Computed values

Compound  Symmetry  System  Functional  Remark  Result
C2 Ni1 O6 Sn1  No. 148  -  PBE+U  -  lattice constant a 4.912 Å; lattice constant c 16.78 Å
Ca3PbF8  Pm-3m  -  rSCAN  doubtful: it includes the strain energy of another functional's geometry  energy of formation -3.80 eV/atom
Ru5 Si3  No. 55  -1.2% uniaxial strain along [001]  DFT-LDA  -  longest distance from Si to its first shell of neighbours 3.073 Å; mean transverse strain 0.461 %
Se2 Ta1 Te2 Ti1  No. 187  -  rVV10  -  density of states within about 0.2 eV of the Fermi level 0.750 states/eV per atom